First-principles data

- 4H-SiC, Ge<sub>C</sub> defect, 4H polytype, hexagonal carbon site, q = +2, 2 unpaired spins, without phonon-carrier scattering, defect density 1e20 cm⁻³: r2SCAN + T-matrix and Boltzmann transport (remark: this method missed its lab check on dopants that give free carriers; leaves out scattering by the defect's spin or reorientation; rough, as its electronic state depends on the k-points; the force constants are rough; sensitive to a small gap between the defect's levels) average mass-only phonon-defect scattering rate at 2 THz 0.38 ns⁻¹, average mass-only phonon-defect scattering rate at 3 THz 2.4 ns⁻¹, average mass-only phonon-defect scattering rate at 4 THz 11 ns⁻¹, average mass-only phonon-defect scattering rate at 6 THz 180 ns⁻¹, average mass-only phonon-defect scattering rate at 8 THz 120 ns⁻¹, average mass-only phonon-defect scattering rate at 12 THz 62 ns⁻¹